N_O in low-density a-InGaZnO4 (4.75 g/cm³), O site, d(O–Ga) = 1.84, 2.02 Å, d(O–In) = 2.25 Å and d(O–Zn) = 2.35 Å in the defect-free cell
functional: r²SCAN
remark: a learned potential made the glass; not checked against measurements, and a related check on crystals missed; a single hole may be bound too weakly; one site in one model
donor ionization energy (0/+): 0.74 eV
acceptor level (-/0) below Ec: 0.71 eV
donor level (0/+) above Ev: 0.71 eV
acceptor ionization energy (-/0): 0.74 eV